DFT results

Calculations on CsAcTeSe (R3m, No. 160) (-0.5% strain applied along the [11-20] axis) with MACE-MPA-0 (machine-learned potential) yield a volume of 43.6 Å³/atom.
With DFT-PBEsol, we obtain for Sr3Sc4O9 (R-3m) an elastic constant C33 of 289.0 GPa, an elastic constant C44 of 39.31 GPa, a highest zone-centre vibration of the computed cell of 766.5 cm⁻¹, a Poisson's ratio (Hill average) of 0.292, a longitudinal speed of sound in a polycrystal of 6.846 km/s and a transverse speed of sound in a polycrystal of 3.708 km/s.
Calculations on the Co-Ti-Al compound Co2TiAl (P4/mmm, No. 123) with optB88-vdW yield a calculated band gap of 0.00 eV.
Calculations on Ca2ZrSnN4 (calcium zirconium tin nitride) (P2/m, No. 10) (at a pressure of 4 GPa) with HSE12s (remark: without LO-TO splitting) yield a top optical phonon of 667 cm-1.
With r2SCAN+D3(BJ), we obtain for Tl4BiSb3 (I4/mmm) (remark: doubtful: it relaxed to a cell whose proportions differ from the given one's by over 8%) a lowest optical phonon at the zone centre (negative if imaginary) of -110.2 cm⁻¹.
With RPA@r2SCAN, we obtain for AsSBr (P21/m) an energy of formation of -0.36 eV/atom.
Calculations on LaBrI2 (Cmcm) (+1.5% biaxial strain in the (010) plane) with optB88-vdW yield an energy relative to the unstrained cell of 3.446 meV/atom and a mean in-plane stress, positive in tension of 0.951 GPa.
With vdW-DF3-opt1, we obtain for the Hf-Ir compound HfIr (P4/mmm, No. 123) (in the NbIr lattice) (remark: without LO-TO splitting) a top optical phonon of 163 cm-1.
With DFT-PBEsol, we obtain for Hf4AlSiC2 (P-6m2, No. 187) (in the Ti4AlSiC2 lattice) a phonon-limited resistivity at 300 K of 14.7 μΩ cm.
Calculations on ZnGa2Se2S2 (C2, No. 5) with PET-OMat-S+D3(BJ) (machine-learned potential) yield a volume of 22.0 Å³/atom.
With DFT-PBEsol, we obtain for Pb2ZrTiO6 (Cm) (remark: doubtful) a mean electron mass of 0.71 m_e.
With DFT-PBEsol, we obtain for Sc6Sn2C (scandium tin carbide) (Fm-3m, No. 225) a bulk modulus of 82 GPa.